Simulation summary

We ran SevenNet-0 (machine-learned potential) on CrRh2 [Cmcm, orthorhombic] (remark: doubtful: it relaxed to a cell whose proportions differ from the given one's by over 8%) and found that its G_VRH is 28.13 GPa, its polycrystalline Young's modulus (Hill) is 81.13 GPa, its Poisson's ratio (Hill) is 0.442, its longitudinal wave velocity of the polycrystalline aggregate is 5.057 km s⁻¹, its isotropic aggregate V_S is 1.627 km s⁻¹ and its Θ_D (elastic) is 232.0 K.
We ran MACE-MPA-0+D3(BJ) (machine-learned potential) on NaFeO6I [P312, trigonal] and found that its G_VRH is 37.51 GPa, its polycrystalline Young's modulus (Hill) is 96.08 GPa, its second-order elastic constant C11 is 209.4 GPa, its second-order elastic constant C12 is 86.76 GPa, its second-order elastic constant C13 is 27.91 GPa and its second-order elastic constant C33 is 71.50 GPa.
When C6N6O3 [P6_3/m, hexagonal] is calculated with rVV10, the G_VRH is 5.57 GPa, the polycrystalline Young's modulus (Hill) is 14.70 GPa, the second-order elastic constant C11 is 24.10 GPa, the second-order elastic constant C12 is 8.70 GPa and the second-order elastic constant C13 is 8.50 GPa.
We ran DFT-PBEsol on RbNiAsF6 [P3, trigonal] and found that its G_VRH is 10.46 GPa, its polycrystalline Young's modulus (Hill) is 27.98 GPa, its second-order elastic constant C11 is 56.87 GPa, its second-order elastic constant C12 is 37.65 GPa, its second-order elastic constant C13 is 18.08 GPa and its second-order elastic constant C33 is 27.89 GPa.
We ran PET-OMat-S (machine-learned potential) on KMgBiBr6 [P312] and found that its G_VRH is 5.20 GPa, its polycrystalline Young's modulus (Hill) is 13.67 GPa, its second-order elastic constant C11 is 27.20 GPa, its second-order elastic constant C12 is 13.97 GPa, its second-order elastic constant C13 is 7.44 GPa and its second-order elastic constant C33 is 11.62 GPa.
We ran PET-OMat-S (machine-learned potential) on Pt3Mg [Cmmm] and found that its G_VRH is 63.53 GPa, its polycrystalline Young's modulus (Hill) is 170.3 GPa, its Poisson's ratio (Hill) is 0.341, its longitudinal wave velocity of the polycrystalline aggregate is 4.028 km s⁻¹, its isotropic aggregate V_S is 1.980 km s⁻¹ and its Θ_D (elastic) is 264.8 K.
When Ta3TiV2N6 [P-6, hexagonal] is calculated with PET-OMAD-S (machine-learned potential), the G_VRH is 162.5 GPa, the polycrystalline Young's modulus (Hill) is 407.5 GPa, the second-order elastic constant C11 is 463.8 GPa, the second-order elastic constant C12 is 214.8 GPa, the second-order elastic constant C13 is 126.2 GPa and the second-order elastic constant C33 is 620.3 GPa.
We ran EAM (force field) on Ta4W3Al [Pmmm, orthorhombic] and found that its G_VRH is 76.48 GPa, its polycrystalline Young's modulus (Hill) is 202.6 GPa, its Poisson's ratio (Hill) is 0.325, its longitudinal wave velocity of the polycrystalline aggregate is 4.327 km s⁻¹, its isotropic aggregate V_S is 2.205 km s⁻¹ and its Θ_D (elastic) is 285.1 K.
We ran PET-MAD-S 1.6 (machine-learned potential) on Fr2LiScBr2Cl4 [I4/mmm, tetragonal] and found that its G_VRH is 12.47 GPa, its polycrystalline Young's modulus (Hill) is 31.93 GPa, its second-order elastic constant C11 is 46.62 GPa, its second-order elastic constant C12 is 7.50 GPa, its second-order elastic constant C13 is 16.60 GPa and its second-order elastic constant C33 is 43.57 GPa.
We ran PET-OMAD-S (machine-learned potential) on α-cadmium diphosphide and found that its G_VRH is 28.55 GPa, its polycrystalline Young's modulus (Hill) is 74.21 GPa, its Poisson's ratio (Hill) is 0.300, its longitudinal wave velocity of the polycrystalline aggregate is 4.860 km s⁻¹, its isotropic aggregate V_S is 2.599 km s⁻¹ and its Θ_D (elastic) is 304.6 K.
When LaNiSn [P6_3/mmc, hexagonal] is calculated with PET-OMat-S (machine-learned potential), the G_VRH is 10.64 GPa, the polycrystalline Young's modulus (Hill) is 30.23 GPa, the second-order elastic constant C11 is 95.92 GPa, the second-order elastic constant C12 is 88.43 GPa, the second-order elastic constant C13 is 58.20 GPa and the second-order elastic constant C33 is 54.39 GPa.
We ran PET-OMat-S (machine-learned potential) on Zr6CN5 [P-3m1, trigonal] and found that its G_VRH is 135.0 GPa, its polycrystalline Young's modulus (Hill) is 339.4 GPa, its second-order elastic constant C11 is 406.9 GPa, its second-order elastic constant C12 is 136.3 GPa, its second-order elastic constant C13 is 156.8 GPa and its second-order elastic constant C33 is 380.3 GPa.
When MgSrZn2O4 [I-42m, tetragonal] is calculated with SevenNet-l3i5 (machine-learned potential), the G_VRH is 29.59 GPa, the polycrystalline Young's modulus (Hill) is 79.25 GPa, the second-order elastic constant C11 is 206.7 GPa, the second-order elastic constant C12 is 88.20 GPa, the second-order elastic constant C13 is 79.61 GPa and the second-order elastic constant C33 is 62.28 GPa.
We ran rigid-ion Morse (force field) on Sr2Co3O5 [Immm, orthorhombic] (remark: doubtful: the cell is unstable against strain in DFT) and found that its G_VRH is 51.77 GPa, its polycrystalline Young's modulus (Hill) is 132.6 GPa, its Poisson's ratio (Hill) is 0.280, its longitudinal wave velocity of the polycrystalline aggregate is 5.560 km s⁻¹, its isotropic aggregate V_S is 3.072 km s⁻¹ and its Θ_D (elastic) is 432.5 K.
We ran PET-OMat-S (machine-learned potential) on ordered Pd2In0.5Ga0.5Al2 [C2/m, monoclinic] and found that its G_VRH is 46.87 GPa, its polycrystalline Young's modulus (Hill) is 123.5 GPa, its highest Γ-point phonon frequency of the simulation cell is 316.9 1/cm, its enthalpy of mixing ΔH_mix from the P-3m1 end members Pd2GaAl2 and Pd2InAl2 is 3.727 meV per atom, its Poisson's ratio (Hill) is 0.318 and its longitudinal wave velocity of the polycrystalline aggregate is 5.032 km s⁻¹.
When Ra2AsI [R-3m, rhombohedral] is calculated with DFT-PBEsol, the G_VRH is 12.82 GPa, the polycrystalline Young's modulus (Hill) is 32.81 GPa, the second-order elastic constant C11 is 44.47 GPa, the second-order elastic constant C12 is 14.58 GPa and the second-order elastic constant C13 is 17.95 GPa.
We ran PET-MAD-S 1.6 (machine-learned potential) on Cd2Ge2BiAs3 [C2, monoclinic] and found that its G_VRH is 24.30 GPa, its polycrystalline Young's modulus (Hill) is 63.42 GPa, its Poisson's ratio (Hill) is 0.305, its longitudinal wave velocity of the polycrystalline aggregate is 3.763 km s⁻¹, its isotropic aggregate V_S is 1.994 km s⁻¹ and its Θ_D (elastic) is 220.3 K.
We ran MACE-MPA-0 (machine-learned potential) on CaCo2Si2N [I4/mmm] and found that its G_VRH is 63.45 GPa, its polycrystalline Young's modulus (Hill) is 163.5 GPa, its second-order elastic constant C11 is 167.3 GPa, its second-order elastic constant C12 is 84.56 GPa, its second-order elastic constant C13 is 103.6 GPa and its second-order elastic constant C33 is 292.6 GPa.
We ran PET-OMAD-S (machine-learned potential) on LuTi2Al4 [I4/mmm] and found that its G_VRH is 53.32 GPa, its polycrystalline Young's modulus (Hill) is 133.4 GPa, its second-order elastic constant C11 is 159.5 GPa, its second-order elastic constant C12 is 73.00 GPa, its second-order elastic constant C13 is 59.30 GPa and its second-order elastic constant C33 is 115.8 GPa.
When Ag2InSnSb2 [R3m, rhombohedral] is calculated with PET-OMat-S (machine-learned potential), the G_VRH is 4.43 GPa, the polycrystalline Young's modulus (Hill) is 12.92 GPa, the second-order elastic constant C11 is 61.27 GPa, the second-order elastic constant C12 is 53.65 GPa, the second-order elastic constant C13 is 45.12 GPa and the second-order elastic constant C33 is 55.71 GPa.
We ran PET-OMat-S (machine-learned potential) on Sc3Pb [P6_3/mmc, hexagonal] and found that its G_VRH is 32.80 GPa, its polycrystalline Young's modulus (Hill) is 82.54 GPa, its second-order elastic constant C11 is 96.13 GPa, its second-order elastic constant C12 is 40.22 GPa, its second-order elastic constant C13 is 34.41 GPa and its second-order elastic constant C33 is 101.3 GPa.
We ran SevenNet-l3i5 (machine-learned potential) on ZrMo3CN3 [P3m1, trigonal] and found that its G_VRH is 105.8 GPa, its polycrystalline Young's modulus (Hill) is 288.7 GPa, its second-order elastic constant C11 is 481.6 GPa, its second-order elastic constant C12 is 296.0 GPa, its second-order elastic constant C13 is 256.0 GPa and its second-order elastic constant C33 is 632.8 GPa.
When Ti6ZnSi [P-6m2, hexagonal] is calculated with DFT-PBEsol, the G_VRH is 56.15 GPa, the polycrystalline Young's modulus (Hill) is 147.6 GPa, the second-order elastic constant C11 is 195.1 GPa, the second-order elastic constant C12 is 112.1 GPa, the second-order elastic constant C13 is 82.97 GPa and the second-order elastic constant C33 is 245.6 GPa.
When KScGeBr3Cl3 [P1, triclinic] is calculated with PET-MAD-S 1.6 (machine-learned potential), the G_VRH is 5.06 GPa, the polycrystalline Young's modulus (Hill) is 13.60 GPa, the Poisson's ratio (Hill) is 0.344, the longitudinal wave velocity of the polycrystalline aggregate is 2.705 km s⁻¹, the isotropic aggregate V_S is 1.319 km s⁻¹ and the Θ_D (elastic) is 139.1 K.